{"formula": "GaAl2P3", "sg": "Imm2", "case": "+3% biaxial strain in the (001) plane", "xc": "RS-DDH", "calculated energy gap [eV]": 1.88}
{"formula": "Ag1 Ca2 F8 La1", "sg": "I4/mmm", "xc": "GGA-PBEsol", "low-frequency dielectric constant": 9.3}
{"formula": "Cr1 Ni4", "sg": "I4/m", "xc": "SevenNet-l3i5 (machine-learned potential)", "cell volume per atom [Å^3/atom]": 10.9}
{"formula": "Ba2 Pd1 Sr3", "sg": "Immm", "case": "-1.6% biaxial strain in the (001) plane", "xc": "PET-OMAD-S (machine-learned potential)", "remark": "without LO-TO splitting", "highest-frequency Γ mode without LO–TO splitting [cm^-1]": 150}
{"formula": "Sc2ZrN3", "sg": "P-3m1", "xc": "HISS", "DOS within ~0.2 eV of E_F [states/eV per atom]": 0.133}
{"formula": "In3 N8 Sc5", "sg": "R3̄m", "xc": "r²SCAN0", "calculated E_g (direct) [eV]": 4.020}
{"formula": "Cd1 In2 O6 Si1", "sg": "R3̄", "xc": "PET-OMAD-S (machine-learned potential)", "remark": "without LO-TO splitting", "highest-frequency Γ mode without LO–TO splitting [cm^-1]": 714}
{"formula": "Ge1 I4 Li2", "sg": "C2/m", "xc": "GGA-PBEsol", "electron band mass [m_0]": 0.27}
{"formula": "MgAuSb", "sg": "F-43m", "xc": "PET-OMat-S (machine-learned potential)", "remark": "without LO-TO splitting", "highest-frequency Γ mode without LO–TO splitting [cm^-1]": 174}
{"formula": "Na1 Se1 Te1 Y1", "sg": "R3m", "xc": "vdW-DF-C09", "remark": "without LO-TO splitting", "highest-frequency Γ mode without LO–TO splitting [cm^-1]": 208}
{"formula": "Mo5 W3", "sg": "P4/mmm", "xc": "r²SCAN+rVV10", "calculated energy gap [eV]": 0.00}
{"formula": "Al7 As3 P4", "sg": "R3m", "xc": "PET-OMAD-S (machine-learned potential)", "cell volume per atom [Å^3/atom]": 21.5}
{"formula": "Al1 As5 Ga2 In2", "sg": "I4̄m2", "case": "+0.8% biaxial strain in the (001) plane", "xc": "HSE", "cell volume per atom [Å^3/atom]": 25.2}
{"formula": "Al3 As3 In2 P2", "sg": "R3m", "xc": "HSE", "calculated energy gap [eV]": 2.17}
{"formula": "LaRhAsF", "sg": "P4/nmm", "xc": "HSE", "ΔE_f [eV per atom]": -2.25}
{"formula": "As1 Ca1 La1 Te1", "sg": "R3m", "xc": "PET-OMAD-S (machine-learned potential)", "remark": "without LO-TO splitting", "highest-frequency Γ mode without LO–TO splitting [cm^-1]": 192}